First-principles data

compound & space group & functional & ΔE$_f$ [eV/atom] \\
\hline
Ti$_2$WTa$_3$C$_6$ & P$\bar{3}$m1, #164 & MACE-MPA-0 (machine-learned potential) & -0.63 \\